{"compound": "Mn4Co3Ni", "space_group": "P4/mmm, No. 123", "method": "r2SCAN", "reflectance (450 nm) [%]": 53, "reflectance (550 nm) [%]": 47, "reflectance (633 nm) [%]": 45, "reflectance (650 nm) [%]": 45}
{"compound": "DyNi4Si", "space_group": "Cmmm, No. 65", "method": "r2SCAN", "reflectance (450 nm) [%]": 54, "reflectance (550 nm) [%]": 61, "reflectance (633 nm) [%]": 63, "reflectance (650 nm) [%]": 64}
{"compound": "Sr2Ni2Cu15", "space_group": "R-3m, No. 166", "method": "r2SCAN", "reflectance (450 nm) [%]": 58, "reflectance (550 nm) [%]": 63, "reflectance (633 nm) [%]": 65, "reflectance (650 nm) [%]": 66}
{"compound": "FeIrZn", "space_group": "Imm2, No. 44", "method": "r2SCAN", "reflectance (450 nm) [%]": 55, "reflectance (550 nm) [%]": 55, "reflectance (633 nm) [%]": 56, "reflectance (650 nm) [%]": 57}
{"compound": "Ca2Sc2Bi2S", "space_group": "I4/mmm", "method": "r²SCAN+rVV10", "reflectance (450 nm) [%]": 41, "reflectance (550 nm) [%]": 37, "reflectance (633 nm) [%]": 35, "reflectance (650 nm) [%]": 35}
{"compound": "YRu2RhGa4", "space_group": "R-3m, No. 166", "method": "r2SCAN", "reflectance (450 nm) [%]": 47, "reflectance (550 nm) [%]": 53, "reflectance (633 nm) [%]": 53, "reflectance (650 nm) [%]": 53}
{"compound": "NaSrAg2Te4", "space_group": "I4mm, No. 107", "method": "r²SCAN+rVV10", "reflectance (450 nm) [%]": 20, "reflectance (550 nm) [%]": 18, "reflectance (633 nm) [%]": 46, "reflectance (650 nm) [%]": 50}
{"compound": "CaPd5In7", "space_group": "Imm2, No. 44", "method": "r2SCAN", "reflectance (450 nm) [%]": 52, "reflectance (550 nm) [%]": 57, "reflectance (633 nm) [%]": 65, "reflectance (650 nm) [%]": 66}
{"compound": "Ag2PS5", "space_group": "Cm", "method": "r²SCAN+rVV10", "reflectance (450 nm) [%]": 19, "reflectance (550 nm) [%]": 21, "reflectance (633 nm) [%]": 18, "reflectance (650 nm) [%]": 18}
{"compound": "ScIr2Ga3", "space_group": "Cmcm, No. 63", "method": "r2SCAN", "reflectance (450 nm) [%]": 47, "reflectance (550 nm) [%]": 53, "reflectance (633 nm) [%]": 56, "reflectance (650 nm) [%]": 56}
{"compound": "Ba3In2", "space_group": "C2/c, No. 15", "method": "r2SCAN", "reflectance (450 nm) [%]": 39, "reflectance (550 nm) [%]": 45, "reflectance (633 nm) [%]": 48, "reflectance (650 nm) [%]": 49}
{"compound": "Rh3Pt", "space_group": "C2/m", "method": "r2SCAN", "reflectance (450 nm) [%]": 77, "reflectance (550 nm) [%]": 82, "reflectance (633 nm) [%]": 83, "reflectance (650 nm) [%]": 83}
{"compound": "Pr2Rh3Si", "space_group": "R-3m", "method": "r2SCAN", "reflectance (450 nm) [%]": 53, "reflectance (550 nm) [%]": 56, "reflectance (633 nm) [%]": 58, "reflectance (650 nm) [%]": 57}
{"compound": "SrPtZn2Ge", "space_group": "Imm2, No. 44", "method": "r2SCAN", "reflectance (450 nm) [%]": 48, "reflectance (550 nm) [%]": 51, "reflectance (633 nm) [%]": 58, "reflectance (650 nm) [%]": 60}
{"compound": "cementite (Fe3C)", "space_group": "Pnma", "method": "r2SCAN", "reflectance (450 nm) [%]": 54, "reflectance (550 nm) [%]": 57, "reflectance (633 nm) [%]": 60, "reflectance (650 nm) [%]": 60}
{"compound": "La2SnO2", "space_group": "I4/mmm, No. 139", "method": "r2SCAN", "reflectance (450 nm) [%]": 29, "reflectance (550 nm) [%]": 12, "reflectance (633 nm) [%]": 36, "reflectance (650 nm) [%]": 47}
{"compound": "La2CuIn", "space_group": "P4/mmm, No. 123", "method": "r2SCAN", "reflectance (450 nm) [%]": 55, "reflectance (550 nm) [%]": 61, "reflectance (633 nm) [%]": 57, "reflectance (650 nm) [%]": 56}
{"compound": "Mg4PtAg3", "space_group": "P4/mmm, No. 123", "method": "r2SCAN", "reflectance (450 nm) [%]": 74, "reflectance (550 nm) [%]": 76, "reflectance (633 nm) [%]": 78, "reflectance (650 nm) [%]": 78}
{"compound": "Cu2AuInS4", "space_group": "I-42m, No. 121", "method": "r2SCAN", "reflectance (450 nm) [%]": 18, "reflectance (550 nm) [%]": 8, "reflectance (633 nm) [%]": 3, "reflectance (650 nm) [%]": 8}
{"compound": "YAuSi3", "space_group": "P2/m, No. 10", "method": "r2SCAN", "reflectance (450 nm) [%]": 52, "reflectance (550 nm) [%]": 51, "reflectance (633 nm) [%]": 52, "reflectance (650 nm) [%]": 52}
{"compound": "CaMgAu6", "space_group": "P4/mmm, No. 123", "method": "r2SCAN", "reflectance (450 nm) [%]": 53, "reflectance (550 nm) [%]": 79, "reflectance (633 nm) [%]": 82, "reflectance (650 nm) [%]": 83}
{"compound": "Ba2Ag3ZnGa4", "space_group": "P-4m2", "method": "r2SCAN", "reflectance (450 nm) [%]": 55, "reflectance (550 nm) [%]": 67, "reflectance (633 nm) [%]": 65, "reflectance (650 nm) [%]": 66}
{"compound": "NiPtZn2", "space_group": "P4/mmm, No. 123", "method": "r2SCAN", "reflectance (450 nm) [%]": 54, "reflectance (550 nm) [%]": 58, "reflectance (633 nm) [%]": 61, "reflectance (650 nm) [%]": 62}
{"compound": "La8SiTe4S3", "space_group": "R-3m, No. 166", "method": "r²SCAN+rVV10", "reflectance (450 nm) [%]": 26, "reflectance (550 nm) [%]": 22, "reflectance (633 nm) [%]": 20, "reflectance (650 nm) [%]": 21}